Simulation summary

Calculations on a single Ti adatom on monolayer h-BN under 1.5% of biaxial tension with transition-state theory on r2SCAN+rVV10 (remark: this method missed its lab check on barriers) yield a k_hop per path along the easiest direction (T = 25 °C) of 1.4e+09 s⁻¹, a k_hop per path along the easiest direction (T = 100 °C) of 7.6e+09 s⁻¹, a k_hop per path along the easiest direction (T = 250 °C) of 5.2e+10 s⁻¹ and a k_hop per path along the easiest direction (T = 400 °C) of 1.5e+11 s⁻¹. Calculations on a freestanding 2.23-nm-thick (0001)-oriented thin film of Re (P6₃/mmc, No. 194) (10 atomic layers) with r²SCAN yield a g(EF), electronic density of states per atom at the Fermi level of 0.633 states/(eV atom).